optPBE-vdW gives a neutral Zn-on-Ge antisite (site 3 of 3) in Ca2Zn3GaGe4 in P-4m2 (30-atom cell, from the pure elements) (remark: doubtful: it includes the strain energy of another functional's geometry) an E_f of 0.08 eV.
As measured, undoped Ba3O8V2 (rhombohedral, R-3m) has an optical gap of 4.0 eV (fundamental absorption boundary, optical absorption). PBEsol predicts that Sr incorporated on the Ba sublattice (10-fold site) in gurimite (Ba₃O₈V₂) (16.7% Sr) has a calculated largest energy gap near the Fermi level of 3.746 eV and a calculated E_gap (HOMO-LUMO) of 3.746 eV.
r2SCAN gives Co₃MoSi₄ in R3 a lattice constant a of 6.377 Å and a unit-cell parameter c of 8.013 Å.
HSE06 predicts that ordered Cd₀.₂Zn₀.₈O(100) surface in I4̄ (7.3 Å film) has an average nearest-neighbor distance ⟨d_NN⟩ of 1.931 Å, a geometric slab thickness excluding atomic radii of 6.722 Å and a shortest interatomic distance d_min of 1.866 Å.
mBEEF gives W incorporated on the vanadium sublattice in tetragonal scheelite BiO₄V in I4₁/a (1 in 4) a total spin moment per cell of 1 Bohr magnetons and a maximum site-projected spin moment of 0.487 Bohr magnetons.
HISS predicts that a (100) film of Zr3Ta2C5 (about 14 Å thick ({211} on the underlying cubic axes)) has a WF of 4.76 eV.
BEEF-vdW predicts that bcc Au has an average DOS within approximately ±0.4 eV of the Fermi level of 0.270 states/eV per atom.
rMS-RPBEl gives a neutral native Ni interstitial in Co₂NiTe₄ in I4₁/amd (28-atom cell) an average DOS within approximately ±0.4 eV of the Fermi level of 0.391 states/eV per atom.
MS1 gives O₃VZn(001) surface in P1̄ (19.9 Å film) an ionization potential of 5.34 eV.
MACE-MPA-0 (machine-learned potential) predicts that a neutral missing Au atom in AuBa₂ClO₂ in R3̄m (42-atom cell, from the pure elements) has an E_f of 0.83 eV.
r2SCAN gives AsGa₃NSb(010) surface in Imm2 (5.9 Å film) (remark: doubtful: the k-mesh, or the interpolation on it, may be too coarse) an average DOS within approximately ±0.2 eV of the Fermi level of 0.164 states/eV per atom.
r2SCAN gives Cs₃K₂RbS₆ in Imm2 a volume of 39.4 A^3/atom.
HSE06 predicts that Zr incorporated on the Hf sublattice in Cr₃Hf₂W in R3̄m (6.25% Zr) has an average DOS within approximately ±0.4 eV of the Fermi level of 0.439 states/eV per atom.
HSEsol predicts that Zr6CuGa2 in P31m has an average DOS within approximately ±0.4 eV of the Fermi level of 0.810 states/eV per atom.
r2SCAN gives Cd substituting for In (site 1 of 2) in monoclinic InVO4 in C2/m (1 in 4) a total spin moment per cell of 1 Bohr magnetons and a maximum site-projected spin moment of 0.365 Bohr magnetons.
PET-MAD-S 1.6+D3(BJ) (machine-learned potential) predicts that S₄TeZr in C2/m has an E_f of -0.96 eV/atom.
SOGGA11 predicts that a neutral missing Mn atom (site 2 of 2) in Mn₃Rb₂S₄ in Ibam (36-atom cell) (remark: not the ground state) has a total spin moment per cell of 53 Bohr magnetons and a maximum site-projected spin moment of 4.249 Bohr magnetons.
LDA gives lacunar spinel GaMo₄S₈ in F4̄3m (remark: doubtful: the cells may differ in a second way, such as a distortion that only some of them made, so their differences needn't come from the stated change) an average DOS within approximately ±0.4 eV of the Fermi level of 0.540 states/eV per atom.
HSE06 predicts that P incorporated on the Te sublattice (site 1 of 2) in Sn₅Te₆ in C2/m (1 in 18) has a substitution energy E_sub of 1.07 eV.
rVV10 predicts that N incorporated on the O sublattice in Br₂CoO₂Sr₂ in I4/mmm (1 in 10) has an average DOS within approximately ±0.4 eV of the Fermi level of 0.320 states/eV per atom, a spin polarisation in the vicinity of the Fermi level of -66.55 %, a total spin moment per cell of 12.13 Bohr magnetons and a maximum site-projected spin moment of 2.044 Bohr magnetons.
r2SCAN predicts that CdLiPSe₄(100) surface in I4̄ (6.2 Å film) has a calculated E_gap of 2.43 eV.
MACE-MPA-0 (machine-learned potential) gives Ag₄In₂Zn(100) surface in C2/m (11.6 Å film) a surface formation energy of 0.56 J/m².
r²SCANh predicts that Mn incorporated on the Ag sublattice (site 1 of 2) in Ag₂BeSe₄Si in I4̄ (6.25% Mn) has a calculated largest energy gap near the Fermi level of 2.099 eV, a total spin moment per cell of 5.997 Bohr magnetons and a maximum site-projected spin moment of 4.455 Bohr magnetons.
HSE06 predicts that As₃In₆N₂P in P1 has a calculated E_gap (HOMO-LUMO) of 0.196 eV.